First-principles data

Within r2SCAN, the (110) surface of AgHS (space group Ama2) (8.6 Å film) is found to have a γ_surf of 0.17 J m-2.
Mg2NiBr6 (space group C2/m, No. 12) was studied in HSE06+D3, where its magnetic moment per atom equals 0.22 μ_B/atom.